Computed values

At the DFT (PBE) level, weberite-type Y3TaO7 in C2221 (uniaxially strained by +2% along [010]) shows a calculated energy band gap of 3.55 eV.